## β-Si3N4(0001) with 6.0 NH2 and 6.0 NH per nm², surface N atom (bonded to 2 H and Si, and to Al of the adsorbate; donating an H bond to N; level with the adsorbate-free surface's top heavy atom; one of 2 alike) beside the adsorbed product of the step N-AlMeCl* + NH3 → N-AlCl(NH2)* + CH4 (earlier: AlMe2Cl monomer binds at N-H and loses Me as CH4), coverage 0.67 per nm²
r²SCAN on r²SCAN+rVV10 geometries results
remark: the product may have lower forms
atoms-in-molecules (AIM) charge on N in the ground state: -1.70 e
N Bader charge (core-hole state, incl. hole charge): -1.48 e
difference between the highest and lowest initial-state N 1s shifts of like atoms: 0.07 eV